Computed values

With optB86b-vdW on r2SCAN geometries, we obtain for substitutional Co on the Ru site (Co_Ru) in RuAl in Pm-3m, No. 221 (remark: not checked against measurements) a defect formation energy of dissolved Co, chemical potentials fixed by bulk Co and bulk Ru of 0.10 eV. Calculations on one H2O molecule in amorphous Si28B24N54C8H10 cell representing SiBCN with 8 at.% H (at one cell's lowest site, centred 1.9 Å from the nearest atom of the undisturbed glass, closest contact O to B 1.61 Å) with rev-vdW-DF2 on r2SCAN+rVV10 geometries (remark: not checked against measurements; the glass is a bond-switching model; for the intact gas, which may also react with the glass) yield an insertion energy (from the gas phase, negative when bound) of -1.05 eV. With r2SCAN+rVV10 on r2SCAN geometries, we obtain for an extra Ca atom in hydrogenated amorphous silicon carbide (SiC:H) with 42% H (charge 0, mean over cells' lowest sites) (remark: not checked against measurements; the glass is a bond-switching model; the glass settled further in some cells) a solution energy with respect to elemental bulk Ca of -0.26 eV and a solution energy with a gas-phase Ca atom as reference of -2.49 eV. Calculations on sulfur trapped by the iridium vacancy in IrAl in Pm-3m, No. 221 (S next to 8 Al and 1 Ir, including the vacancy's formation, S taken from S2 gas, removed Ir referred to the pure element) with RPBE on rescaled r2SCAN geometries (remark: not checked against measurements; the real crystal is probably full of vacancies, unlike this ideal one) yield a dissolution energy neglecting zero-point vibrations of 2.94 eV and an energy of dissolution (r2SCAN ZPVE included) of 2.96 eV. Calculations on one H2O molecule in Zr2Al2O7 glass (at one cell's lowest site, centred 2.08 Å from the nearest atom of the undisturbed glass, closest contact H to O 1.44 Å) with r2SCAN on r2SCAN+rVV10 geometries (remark: not checked against measurements; a learned potential made the glass; for the intact gas, which may also react with the glass) yield an insertion energy (from the gas phase, negative when bound) of -0.66 eV. Calculations on substitutional Al on the C site (Al_C) in Ta2C in P-3m1, No. 164 (rich limits set by the pure elements or spontaneous vacancies, ignoring other compounds) with r2SCAN meta-GGA (remark: not checked against measurements) yield a heat of solution of bulk aluminum at the Ta-rich limit of 4.52 eV and a heat of solution of bulk aluminum at the C-rich limit of 6.71 eV. Calculations on interstitially incorporated Na in amorphous Al3O3N (charge +1, Fermi level at mid-gap, mean over cells' lowest sites) with r2SCAN meta-GGA (remark: not checked against measurements; a learned potential made the glass; the glass settled further in some cells) yield a solution energy with respect to elemental bulk Na of -0.95 eV and a solution energy with a gas-phase Na atom as reference of -2.03 eV. With RPBE on r2SCAN geometries, we obtain for substitutional Cu on the Si site (Cu_Si) in Ti5Si3 in P6_3/mcm, No. 193 (rich limits set by the pure elements or spontaneous vacancies, ignoring other compounds) (remark: not checked against measurements) a heat of solution of bulk copper at the Ti-rich limit of 0.05 eV and a heat of solution of bulk copper at the Si-rich limit of 2.05 eV. Calculations on substitutional Li on the Ta site (Li_Ta) in TaC in Fm-3m, No. 225 (rich limits set by the pure elements or spontaneous vacancies, ignoring other compounds) with optB86b-vdW on r2SCAN geometries (remark: not checked against measurements; may not be converged with the cell's size) yield a heat of solution of bulk lithium at the Ta-rich limit of 0.77 eV and a heat of solution of bulk lithium at the C-rich limit of 0.18 eV. Calculations on interstitially incorporated Ir in amorphous Si3N4 (charge +2, Fermi level at mid-gap, mean over cells' lowest sites) with PBEsol on r2SCAN geometries (remark: not checked against measurements; a learned potential made the glass; the guest binds to a flaw of the glass in some cells) yield a solution energy with respect to elemental bulk Ir of 4.06 eV and a solution energy with a gas-phase Ir atom as reference of -4.32 eV. Calculations on an extra Cu atom in amorphous Zr2Al2O7 (charge -1, Fermi level at mid-gap, mean over cells' lowest sites) with PBEsol on r2SCAN geometries (remark: not checked against measurements; a learned potential made the glass; charge or spin leaves the guest in some cells; the glass settled further in some cells) yield a solution energy with respect to elemental bulk Cu of 3.28 eV and a solution energy with a gas-phase Cu atom as reference of -0.80 eV. Calculations on interstitially incorporated Ta in amorphous Ta4N (relaxed from the largest voids, mean over sites) with r2SCAN meta-GGA (remark: not checked against measurements; a learned potential made the glass) yield a solution energy with respect to elemental bulk Ta of 0.19 eV. With r2SCAN+rVV10 on rescaled r2SCAN geometries, we obtain for fluorine trapped by the titanium vacancy in TiAl in P4/mmm, No. 123 (F next to 4 Ti, one Al atom moved from its own site to a site of Ti, including the vacancy's formation, F taken from F2 gas, removed Ti referred to the pure element) (remark: not checked against measurements; run without spin, though r2SCAN would give the crystal moments) a dissolution energy neglecting zero-point vibrations of -1.09 eV and an energy of dissolution (r2SCAN ZPVE included) of -1.07 eV. With PBE0-D3(BJ) on r2SCAN+rVV10 geometries, we obtain for one CO molecule in amorphous SiC:H dielectric whose H atomic fraction is 42% (represented by Si40C44H60) (at one cell's lowest site, centred 2.43 Å from the nearest atom of the undisturbed glass, closest contact C to H 2.40 Å) (remark: not checked against measurements; the glass is a bond-switching model; for the intact gas, which may also react with the glass) an insertion energy (from the gas phase, negative when bound) of -0.24 eV. Calculations on interstitially incorporated Cs in amorphous Si3N4 (charge +1, Fermi level at mid-gap, mean over cells' lowest sites) with HSE06 on r2SCAN geometries (remark: not checked against measurements; a learned potential made the glass; the guest binds to a flaw of the glass in some cells; the glass settled further in some cells) yield a solution energy with a gas-phase Cs atom as reference of 0.48 eV. Calculations on one Kr atom in HfSiO4 glass (at one cell's lowest site, centred 2.77 Å from the nearest atom of the undisturbed glass, closest contact Kr to O 2.85 Å) with r2SCAN on r2SCAN+rVV10 geometries (remark: not checked against measurements; a learned potential made the glass) yield an insertion energy (from the gas phase, negative when bound) of 0.46 eV. Calculations on interstitially incorporated Si in amorphous W4N (relaxed from the largest voids, mean over sites) with PBEsol on r2SCAN geometries (remark: not checked against measurements; a learned potential made the glass) yield a solution energy with respect to elemental bulk Si of 0.13 eV. With r2SCAN+rVV10 on rescaled r2SCAN geometries, we obtain for the Ar–vacancy complex in Mo in Im-3m, No. 229 (Ar next to 14 Mo, including the vacancy's formation, Ar taken from Ar gas) (remark: not checked against measurements) a dissolution energy neglecting zero-point vibrations of 8.35 eV and an energy of dissolution (r2SCAN ZPVE included) of 8.38 eV. Calculations on carbon trapped by the platinum vacancy in PtAl2 in Fm-3m, No. 225 (C next to 8 Al, including the vacancy's formation, C taken from diamond, removed Pt referred to the pure element) with r2SCAN meta-GGA (remark: not checked against measurements) yield a dissolution energy neglecting zero-point vibrations of 3.87 eV. Calculations on interstitially incorporated Mo in amorphous Ir45Ta55 (relaxed from the largest voids, mean over sites) with RPBE on r2SCAN geometries (remark: not checked against measurements; a learned potential made the glass) yield a solution energy with respect to elemental bulk Mo of 0.51 eV and an E_sol at the TS of the minimum-barrier hop (vs. bulk Mo) of 1.98 eV. Calculations on B trapped at a vacancy of Ru in RuSi in Pm-3m (B next to 2 Si and 4 Ru, host Si displaced off the lattice sites, including the vacancy's formation, B taken from α-rhombohedral B, removed Ru referred to the pure element) with r2SCAN meta-GGA (remark: not checked against measurements) yield a dissolution energy neglecting zero-point vibrations of 4.07 eV. With PBE0-D3(BJ) on r2SCAN+rVV10 geometries, we obtain for one NO molecule in hydrogenated a-SiCN containing 39 atom % H (Si36N22C28H54 supercell) (at one cell's lowest site, centred 2.76 Å from the nearest atom of the undisturbed glass, closest contact N to H 2.49 Å) (remark: not checked against measurements; the glass is a bond-switching model; the search can miss sites where the gas takes an electron or reacts) an insertion energy (from the gas phase, negative when bound) of -0.31 eV. With r2SCAN meta-GGA, we obtain for interstitially incorporated Ru in amorphous Ti42C17N41 (relaxed from the largest voids, mean over sites) (remark: not checked against measurements; a learned potential made the glass) a solution energy with respect to elemental bulk Ru of 0.72 eV. With r2SCAN on r2SCAN+rVV10 geometries, we obtain for one NH3 molecule in amorphous SiO2 with one OH group per six Si atoms (Si36O75H6 model) (at one cell's lowest site, centred 1.99 Å from the nearest atom of the undisturbed glass, closest contact N to H 1.57 Å) (remark: not checked against measurements; the glass is a bond-switching model) an insertion energy (from the gas phase, negative when bound) of -0.51 eV. With r2SCAN meta-GGA, we obtain for substitutional Ti (Ti_Ta) in Ta in Im-3m, No. 229 (remark: not checked against measurements) a Ti defect formation energy (reference: elemental bulk Ti) of 0.22 eV. Calculations on substitutional Ti on the W site (Ti_W) in W2C in P-31m, No. 162 (rich limits set by the pure elements or spontaneous vacancies, ignoring other compounds) with optB86b-vdW on r2SCAN geometries (remark: not checked against measurements) yield a heat of solution of bulk titanium at the W-rich limit of -1.89 eV and a heat of solution of bulk titanium at the C-rich limit of -1.97 eV. With optB86b-vdW on r2SCAN geometries, we obtain for Ag in an interstitial position (Ag_i) in WN in Pm-3m, No. 221 (remark: not checked against measurements; it pushes an atom of W off its site) an Ag defect formation energy (reference: elemental bulk Ag) of 4.75 eV. With rev-vdW-DF2 on r2SCAN+rVV10 geometries, we obtain for one Kr atom in hydrogenated a-SiCN containing 21 atom % H (Si46N32C26H28 supercell) (at one cell's lowest site, centred 2.22 Å from the nearest atom of the undisturbed glass, closest contact Kr to H 2.28 Å) (remark: not checked against measurements; the glass is a bond-switching model) an insertion energy (from the gas phase, negative when bound) of 0.43 eV. Calculations on an interstitial Al atom in sp²-bonded a-BN (charge +3, Fermi level at mid-gap, mean over cells' lowest sites) with r2SCAN+rVV10 on r2SCAN geometries (remark: not checked against measurements; the glass is a bond-switching model; the glass settled further in some cells) yield a solution energy with respect to elemental bulk Al of 0.62 eV and a solution energy with a gas-phase Al atom as reference of -3.11 eV. With r2SCAN meta-GGA, we obtain for interstitially incorporated Na in amorphous Ta3N5 (charge +1, Fermi level at mid-gap, mean over cells' lowest sites) (remark: not checked against measurements; a learned potential made the glass) a solution energy with respect to elemental bulk Na of -2.57 eV and a solution energy with a gas-phase Na atom as reference of -3.65 eV. With r2SCAN+rVV10 on r2SCAN geometries, we obtain for an extra Mg atom in densified amorphous SiO2 (charge 0, mean over cells' lowest sites) (remark: not checked against measurements; the glass is a bond-switching model) a solution energy with respect to elemental bulk Mg of 0.27 eV and a solution energy with a gas-phase Mg atom as reference of -1.55 eV. Calculations on interstitially incorporated Al in amorphous Y2Si2O7 (charge +1, Fermi level at mid-gap, mean over cells' lowest sites) with HSE06 on r2SCAN geometries (remark: not checked against measurements; a learned potential made the glass) yield a solution energy with a gas-phase Al atom as reference of -4.71 eV.